Computed values

Mg3CdTe4 [P-43m], Sb on Te's site, an ordered alloy | HSE06 | shortest Sb–Mg bond length, q = 0 2.80 Å | displacement of Sb from the lattice site in charge state 0 0.06 Å